We ran RPBE ΔSCF on r2SCAN+rVV10 geometries on a surface Ti atom (bonded to 5 N, and to N of the adsorbate; 0.1 Å below the adsorbate-free surface's top heavy atom) beside the adsorbed product of the step SiH2(NHtBu)2 → SiH2(NHtBu)* + NHtBu* on pristine TiN(100) (surface concentration Γ = 0.86 nm⁻²) (remark: its lab check passed, but had no case like this; the program warned about the relaxation's electronic state; the product may have lower forms) and found that its Ti 2p3/2 relative binding energy (substrate line set to zero) is -0.02 eV.
We ran r2SCAN ΔSCF on r2SCAN+rVV10 geometries on a surface Ti atom (bonded to 5 O, and to O of the adsorbate; 0.9 Å below the adsorbate-free surface's top heavy atom; one of 2 alike) beside intact adsorbed W(CO)6 on bare, unpassivated (101) surface of the anatase polymorph of TiO2 (surface concentration Γ = 0.86 nm⁻²) (remark: its lab check passed, but had no case like this; less sure, as electrons probably drifted into a level that the hole pulls down; less sure for a transition metal in a compound) and found that its Ti 2p3/2 relative binding energy (substrate line set to zero) is -0.13 eV and its final-state (screening) contribution to the Ti 2p3/2 binding energy shift from the substrate line is 0.19 eV.
We ran r2SCAN ΔSCF on r2SCAN+rVV10 geometries on a surface Ti atom (bonded to H and 8 Si, and to Si of the adsorbate; 0.1 Å above the adsorbate-free surface's top heavy atom) beside intact adsorbed SiH3(NiPr2) on bare C54-TiSi2(001) (coverage 0.64 per nm²) (remark: its lab check passed, but had no case like this; the thin slab distorts; the surface is metastable, as it has a lower form; a bond of the surface opens) and found that its Ti 2p3/2 relative binding energy (substrate line set to zero) is 0.51 eV, its initial-state Ti 2p3/2 chemical shift referenced to the substrate signal is 0.75 eV and its final-state (screening) contribution to the Ti 2p3/2 binding energy shift from the substrate line is -0.24 eV.
We ran r2SCAN ΔSCF on r2SCAN+rVV10 geometries on a Ti atom (in Cl3Ti; bonded to 3 Cl, and to 2 N of the surface) of the adsorbed product of the step TiCl4 → TiCl3* + Cl* on pristine AlN(10-10) (surface concentration Γ = 1.08 nm⁻²) (remark: not checked against measurements; the product may have lower forms; less sure, as electrons probably drifted into a level that the hole pulls down; less sure for a transition metal in a compound) and found that its Ti 2p3/2 core-level shift with respect to Ti bound to 4 Cl atoms in gaseous TiCl4 is -3.27 eV and its final-state component ΔE_final of the Ti 2p3/2 shift from Ti bonded to 4 Cl in TiCl4 gas is -1.73 eV.
When a Ti atom (bonded to 4 Br, and to O and Ir of the surface) of intact adsorbed TiBr4 on p(2×2)-O/Ir(111) (0.25 ML, fcc hollow) (surface concentration Γ = 0.98 nm⁻²) is calculated with RPBE ΔSCF on r2SCAN+rVV10 geometries (remark: not checked against measurements; at best metastable, as a reacted form is lower; a bond of the surface opens; less sure for a transition metal in a compound), the XPS chemical shift of Ti 2p3/2 vs. Ti bonded to 4 Br in TiBr4(g) (adsorbate-free surface work function added) is -3.00 eV.
When a Ti atom (in Cl3Ti; bonded to 3 Cl, and to 3 Pd of the surface) of the adsorbed product of the step TiCl4 → TiCl3* + Cl* on uncovered (111) face of palladium (surface concentration Γ = 0.95 nm⁻²) is calculated with PBEsol ΔSCF on r2SCAN+rVV10 geometries (remark: not checked against measurements; the product may have lower forms; less sure for a transition metal in a compound), the XPS chemical shift of Ti 2p3/2 vs. Ti bonded to 4 Cl in TiCl4(g) (adsorbate-free surface work function added) is -4.02 eV.
When a Ti atom (in Cl3Ti; bonded to 3 Cl, and to 3 O of the surface) of the adsorbed product of the step O-H* + TiCl4 → O-TiCl3* + HCl on (010) β-Ga2O3 hydroxylated to 5.8 bridging and 5.8 terminal OH/nm² (surface concentration Γ = 0.73 nm⁻²) is calculated with HSE06 ΔSCF on r2SCAN+rVV10 geometries (remark: not checked against measurements; the product may have lower forms; less sure, as electrons probably drifted into a level that the hole pulls down; less sure for a transition metal in a compound), the Ti 2p3/2 core-level shift with respect to Ti bound to 4 Cl atoms in gaseous TiCl4 is -1.25 eV.